First-principles data

Q: What does harmonic transition-state theory on r2SCAN+rVV10//rev-vdW-DF2 give for the reaction Ru(C2H5)Cp(CO)2* → Ru(C2H5)Cp(CO)* + CO* on Ru(10-15) precovered with 8.9 O per nm² (1.69 nm² cell) (remark: the same calculation in rev-vdW-DF2 missed its lab check on clean surfaces' barriers; the layer has a lower arrangement that the search missed; the barrier may be too high, as the path starts above the reactants' lowest state; the layer rearranges into a higher form than its reference, and a lower one may exist; the search may have missed a lower arrangement of the layer; may be too fast, as any rise to the separated fragments isn't counted)?
A: The decadic logarithm of the reactive sticking coefficient at 300 °C in the absence of blocking by the layer is 0.0.

Q: What does harmonic transition-state theory on rev-vdW-DF2 give for the reaction Rh(C2H4)2(Cp)* → Rh(C2H4)(Cp)* + C2H4* on Rh(111) precovered with 7.6 CO per nm² (1.57 nm² cell) (remark: this method missed its lab check on clean surfaces' barriers; any barrier to entering the layer is left out; may be too fast, as any rise to the separated fragments isn't counted)?
A: The decadic logarithm of the reactive sticking coefficient at 300 °C in the absence of blocking by the layer is -6.3.

Q: What does harmonic transition-state theory on rev-vdW-DF2 give for IrCl(CO)3* → IrCl(CO)2* + CO* on Ir(111) precovered with 11.6 Al atoms/nm² (1.03 nm² cell) (remark: this method missed its lab check on clean surfaces' barriers; the search may have missed a lower arrangement of the layer; the path may rise further; only an estimate, as no saddle converged; may be too fast, as any rise to the separated fragments isn't counted; further bonds break past the saddle)?
A: The common logarithm of the reaction probability per molecule striking the surface from the gas at 300 °C is -5.9.

Q: What does harmonic transition-state theory on rev-vdW-DF2 give for the reaction MoO2(acac)2* → MoO2(acac)* + acac* on Mo(110) precovered with 1.1 acac per nm² (1.75 nm² cell, acac: acetylacetonate) (remark: this method missed its lab check on clean surfaces' barriers; the barrier may be far too high, as the path may not begin at the reactant's lowest pose; the search may have missed a lower arrangement of the layer; may be too fast, as any rise to the separated fragments isn't counted)?
A: The decadic logarithm of the reactive sticking coefficient at 300 °C in the absence of blocking by the layer is 0.0.

Task: estimate the harmonic transition-state theory on optB88-vdW//rev-vdW-DF2 result for SiCl4* dissociation into SiCl3* and Cl* on the Si-terminated (112) surface of tetragonal WSi2 with 2.4 preadsorbed O atoms per nm² (1.24 nm² cell) (remark: the same calculation in rev-vdW-DF2 missed its lab check on clean surfaces' barriers; the layer has a lower arrangement that the search missed; counts from the reactant's rearranged layer; the top may be too high, as its layer is in a higher form than the reactant's).
Answer: decadic logarithm of the reactive sticking coefficient at 300 °C in the absence of blocking by the layer -7.1

Task: estimate the harmonic transition-state theory on r2SCAN+rVV10//rev-vdW-DF2 result for the reaction Al(CH3)2Cl* → Al(CH3)2* + Cl* on Al/Sc-terminated Al3Sc(111) precovered with 7.7 Br per nm² (1.16 nm² cell) (remark: the same calculation in rev-vdW-DF2 missed its lab check on clean surfaces' barriers; the saddle has no imaginary mode on a rigid slab; any barrier to entering the layer is left out; the saddle is mainly another motion than the bond's breaking; may be too fast, as any rise to the separated fragments isn't counted).
Answer: decadic logarithm of the reactive sticking coefficient at 300 °C in the absence of blocking by the layer -10.7

Task: estimate the harmonic transition-state theory on RPBE//rev-vdW-DF2 result for the reaction Al(N(CH3)2)3* → Al(N(CH3)2)2* + N(CH3)2* on Al-terminated θ-CuAl2(001) precovered with 1.1 iPr-amd per nm² (1.83 nm² cell, iPr-amd: N,N'-diisopropylacetamidinate) (remark: may be too fast, as any rise to the separated fragments isn't counted).
Answer: decadic logarithm of the reactive sticking coefficient at 300 °C in the absence of blocking by the layer -14.6

Task: estimate the harmonic transition-state theory on rev-vdW-DF2 result for the reaction Ni(tmeda)Cl2* → Ni(tmeda)Cl* + Cl* on Ni/Si-terminated NiSi(111) precovered with 2.6 Si per nm² (1.54 nm² cell, tmeda: tetramethylethylenediamine) (remark: this method missed its lab check on clean surfaces' barriers; the surface itself rearranges; may be too fast, as any rise to the separated fragments isn't counted; further bonds break past the saddle).
Answer: common logarithm of the reaction probability per molecule striking the surface from the gas at 300 °C 0.0

Q: What does harmonic transition-state theory on RPBE//rev-vdW-DF2 give for the reaction MoH2Cp2* → MoH2(cyclo[CCHCHCHCH])(Cp)* + H* on Si-terminated tetragonal MoSi2(112) precovered with 3.0 (Cp) per nm² (1.65 nm² cell) (remark: the search may have missed a lower arrangement of the layer; may be too fast, as any rise to the separated fragments isn't counted)?
A: The decadic logarithm of the reactive sticking coefficient at 300 °C in the absence of blocking by the layer is -31.2.

Task: estimate the harmonic transition-state theory on RPBE//rev-vdW-DF2 result for the reaction SiHCl3* → SiCl3* + H* on Si-terminated NbSi2(10-12) precovered with 3.9 CH3O per nm² (1.53 nm² cell) (remark: the saddle is mainly another motion than the bond's breaking; may be too fast, as any rise to the separated fragments isn't counted).
Answer: decadic logarithm of the reactive sticking coefficient at 300 °C in the absence of blocking by the layer -11.4

Q: What does harmonic transition-state theory on optB88-vdW//rev-vdW-DF2 give for the reaction TiCpCl3* → Ti(cyclo[CCHCHCHCH])Cl3* + H* on Al-terminated Al3Ti(110) precovered with 2.9 CH3CH(CH2)CH3 per nm² (1.4 nm² cell) (remark: the same calculation in rev-vdW-DF2 missed its lab check on clean surfaces' barriers; the layer rearranges into a higher form than its reference, and a lower one may exist; the search may have missed a lower arrangement of the layer; any barrier to entering the layer is left out; may be too fast, as any rise to the separated fragments isn't counted)?
A: The decadic logarithm of the reactive sticking coefficient at 300 °C in the absence of blocking by the layer is -4.9.

Task: estimate the harmonic transition-state theory on RPBE//rev-vdW-DF2 result for the dissociation of adsorbed Al(CH3)2Cl into adsorbed Al(CH3)Cl and CH3 on Al-terminated Al3Ta(110) with 8.6 preadsorbed Cl atoms per nm² (1.4 nm² cell) (remark: the layer has a lower arrangement that the search missed; the surface itself rearranges; may include a further rebuilding of the surface; no saddle, and the path may rise further; may be too fast, as any rise to the separated fragments isn't counted).
Answer: decadic logarithm of the reactive sticking coefficient at 300 °C in the absence of blocking by the layer -31.5